DFT results

| formula | symmetry | theory | remark | bulk-to-shear modulus ratio | longitudinal acoustic velocity [km s⁻¹] | speed of sound (transverse waves) [km s⁻¹] | average elastic wave velocity v$_m$ [km s⁻¹] | Debye temp. [K] | minimum lattice contribution to the thermal conductivity [W/m-K] |
|---|---|---|---|---|---|---|---|---|---|
| NpOS | P4/nmm | r2SCAN | - | 1.95 | 4.90 | 2.70 | 3.01 | 353 | 0.89 |
| CuSeF$_6$ | P$\bar{1}$ | r2SCAN | - | 1.21 | 3.64 | 2.28 | 2.52 | 319 | 0.83 |
| CoRhSe4 | P2/m | r2SCAN+rVV10 | metallic, and in good metals electrons carry most of the heat | 3.01 | 3.70 | 1.77 | 1.99 | 224 | 0.58 |
| Ta$_2$Ni$_3$Rh$_3$ | Pmmm | r2SCAN | metallic, and in good metals electrons carry most of the heat | 2.07 | 5.70 | 3.09 | 3.45 | 434 | 1.2 |